First-principles data

HSE06 hybrid DFT gives a neutral F interstitial (Fᵢ) in MgCrF₆ in P312 (relative to the pure elements, supercell of 24 atoms) (remark: doubtful: it includes the strain energy of another functional's geometry) a formation enthalpy of 2.14 eV.
r2SCAN meta-GGA gives a neutral La-site vacancy (VLa) in La₂Ir₃Ga in R-3m (relative to the pure elements, supercell of 24 atoms) a formation enthalpy of 2.23 eV.
r2SCAN meta-GGA predicts that a neutral Ge interstitial (Geᵢ) in Sc₄InGeC₂ in P-6m2 (supercell of 32 atoms) has a DOS within ~0.4 eV of EF of 0.318 states/eV per atom.
rev-vdW-DF2 gives SbAsSe₄ in Cm an electron effective mass of 0.26 m0.